substitutional C on the Si site with added H near the SiO₂/4H-SiC{0001} interface (depth 1.4 Å in the 4H-SiC, SiO₂ on C-face (0001̄), interface 2) was studied in TASK (remark: one site in one model; one charge is only metastable; includes a wider rearrangement of the stack; its depth differs with its charge; the same calculation in HSE06 missed its lab check), where its transition level above valence band of 4H-SiC (+2/+1) equals -0.90 eV.